DFT results

Q: What does PET-OMat-S (machine-learned potential) give for CsVCl6 (C2/m)?
A: The shear modulus (VRH average) is 3.58 GPa, the Hill-averaged Young's modulus is 8.89 GPa, the isotropic Poisson ratio (VRH) is 0.243, the polycrystalline longitudinal elastic wave velocity v_l is 2.084 km s⁻¹, the polycrystalline shear wave velocity is 1.215 km s⁻¹ and the θ_D^el is 123.9 K.

Q: What does HSE06+D3(BJ) give for InAlTe3 (#12)?
A: The formation enthalpy is -0.3 eV/atom.

Q: What does LDA give for CsKPbF6 (#156)?
A: The volume per atom is 16 Å^3/atom.

Q: What does r²SCAN give for Mg2ZnS3 (Cc) (on the lattice of Mg2ZnSe3)?
A: The wavenumber of the lowest-lying optical phonon at the Brillouin zone centre (negative if imaginary) is 86.65 cm^-1.